{"formula": "ZnMgCd2Cl8", "case": "two-dimensional (2D) nanosheet", "xc": "hybrid DFT (HSE06)", "remark": "doubtful: it includes the strain energy of another functional's geometry", "ΔE_mix vs. isostructural 2D CdZnCl4 and 2D CdMgCl4 [meV per atom]": 0.548}